| crystal | symmetry | theory | density [g cm⁻³] | energy above the convex hull of competing phases [meV/atom] | DOS at the Fermi level [per eV per atom] |
|---|---|---|---|---|---|
| Bi2GaSe4 | R-3m | optB88-vdW | 7.00 | 94 | 0.88 |